First-principles data

* Bi2CsLi4Rb in Pmm2, #25: HSE06 hybrid DFT density 4.246 g/cm³, mean distance to the nearest neighbour 3.052 Å, lattice constant a 4.887 Å, lattice constant b 7.563 Å, lattice constant c 7.027 Å, mean distance from Bi to its 6 nearest neighbours 2.867 Å